Ag2PdO2 [#12] / r²SCAN / elastic tensor component C46 4.2 GPa
Y2HfO5 [Cmcm] / r²SCAN / elastic tensor component C44 65.3 GPa / elastic tensor component C55 68.7 GPa / elastic tensor component C66 15.9 GPa